[r2SCAN+rVV10] P63/mmc MoTe2(0001) on P-3m1 Hf2N2S(0001): work of separation (WoS) = 0.60 J/m2, minimum distance across the interface d_min = 3.21 Å, dipole potential step across the interface = -0.97 eV
[r2SCAN with HSE06 band edges] HfGa3/GaN(10-10) Schottky junction (remark: this method failed its lab check): electron Schottky barrier = 0.56 eV, hole Schottky barrier = 2.59 eV
[r2SCAN+rVV10 with HSE06 band edges] cubic CdS(100)/OsP2(101) heterostructure: barrier height for holes going from CdS to OsP2 = -1.01 eV, barrier height for electrons going from OsP2 to CdS = -0.28 eV
[r2SCAN+rVV10] NiGe(111) covered by Cu(001): interfacial cleavage energy = 2.77 J/m2, adhesion work (no more than twice the surface energy of the metal) = 2.77 J/m2, contact angle = 68 °, equilibrium interface separation d_eq = 1.78 Å